DFT results

With r2SCAN, we obtain for Ti3Rh2Ga3 (space group No. 189) a mean atomic volume of 15.5 A^3/atom.
With r²SCAN+rVV10, we obtain for Ca(OH)Cl·4H2O (space group P-1) a mean atomic volume of 9.1 A^3/atom.